Compound & Space group & System & observed & Method & Electron affinity [eV] \\
\hline
stishovite (SiO$_2$) & P4$_2$/mnm & (110) slab, film 5.9 angstroms in thickness & SiO2 (amorphous): electron affinity = 0.9 eV (300 K, approximate) & DFT-LDA & 4.40 \\
trigonal As1 Ga2 In1 Sb2 (11$\bar{2}$0) & P3m1 & film 4.3 angstroms in thickness & - & PBE+D3(BJ) & 3.75 \\
trigonal ordered Mg$_{0.5}$Zn$_{0.5}$Se (11$\bar{2}$0) & P3m1 & film 8.3 angstroms in thickness & - & PBE+D3(BJ) & 3.39 \\
ZrSiC2 & R3m & (11-20) surface, 8.2 Å film & - & DFT-LDA & 3.27 \\